Computed values

tetragonal (P42/nmc) Hf0.25Zr0.75O2 with Ca on 6.25% of the cation sites and compensating vacancies on 3.12% of the O sites (stress-free, one quasi-random Zr23Hf7Ca2O62 cell) was studied in r²SCAN+rVV10 (remark: not checked against measurements; the tetragonal cell is distorted, and is tetragonal only on average), where its pseudocubic lattice parameter, shortest axis equals 5.111 Å, its intermediate pseudocubic lattice constant equals 5.114 Å and its longest pseudocubic lattice constant equals 5.159 Å.

Cleavage on the (10-10) plane of Os (space group P63/mmc) (cut between atomic planes 1.58 Å apart) was studied in r²SCAN+rVV10 on r²SCAN geometries (remark: not checked against measurements; r2SCAN probably overstates the clean faces' magnetism), where its Griffith work of fracture after relaxation in a 1×1 in-plane cell (both fracture surfaces together) equals 8.22 J m-2, its rigid W_sep (both faces together, unrelaxed) equals 8.56 J m-2 and its σ_max of the rigid traction–separation curve (estimated at the r²SCAN peak position) equals 58.0 GPa.